When ZrTaGe2 in Pmmm is calculated with DFT-PBE, the formation enthalpy is -0.31 eV per atom.
We ran rev-vdW-DF2 on a two-dimensional structure of gallium monosulfide (2L, θ = 180°, S-over-hollow registry) and found that its binding energy per unit area between the two layers is 0.254 J/m².
We ran LAK on WO3 in Pm-3m (remark: doubtful) and found that its CBM effective mass is 0.29 m0. Measurements on WO3 (P21/c) find an electron mass of 0.9 m_e (298 K, approximate value).
When a two-dimensional structure of MoSSe (parallel bilayer, S-on-Se stacking) is calculated with PBE+D3(BJ), the calculated bandgap energy is 1.03 eV.
We ran DFT-PBEsol on Nb6InPt in P-4m2 (2 + 2 superlattice) and found that its formation enthalpy is -0.23 eV per atom.
We ran PBE0@PBE on Cs2CdPbF6 in R-3m (2/2 superlattice) and found that its calculated bandgap energy is 5.22 eV.
We ran PET-OMAD-S (machine-learned potential) on La2Bi in I4/mmm and found that its formation enthalpy is -0.72 eV per atom.
We ran DFT-PBEsol on BST 50/50 in P4/mmm (2/2 superlattice) and found that its average volume per atom is 12.2 Å3/atom.
When Cs2V2I3Br3 in P-6m2 (1/1 superlattice) is calculated with PBEsol0, the magnetic moment is 0.60 μ_B/atom.
When a two-dimensional structure of AsSbSe2Te (180°-twisted bilayer, Se-on-As stacking) is calculated with PBE+D3(BJ), the cell length a is 3.955 Å, the mean distance to the closest neighbouring atom is 2.770 Å, the out-of-plane distance between the outermost atoms is 16.54 Å and the interlayer separation d (center to center) is 9.591 Å.
When NbMo3 in P4/mmm is calculated with PET-OMAD-S (machine-learned potential), the GH is 81.29 GPa, the Hill-averaged Young's modulus is 218.2 GPa, the elastic stiffness coefficient c11 is 388.6 GPa, the elastic stiffness coefficient c12 is 151.8 GPa, the elastic stiffness coefficient c13 is 152.5 GPa and the elastic stiffness coefficient c33 is 382.8 GPa.
We ran DFT-r2SCAN on Sn4S2SeTe in Pm (remark: doubtful: it includes the strain energy of another functional's geometry) and found that its formation enthalpy is -0.39 eV per atom.